{"formula": "Ga4N2PAs", "sg": "Amm2", "case": "Sb substituting for As, 1 in 6", "xc": "HISS", "calculated electronic gap between occupied and empty levels [eV]": 0.101}
{"formula": "trigonal In₂Ga₅AlP₈", "sg": "P3m1, no. 156", "case": "neutral phosphorus vacancy (site 6 of 8), simulation box of 48 atoms", "xc": "r2SCAN+D4", "calculated electronic gap between occupied and empty levels [eV]": 0.000}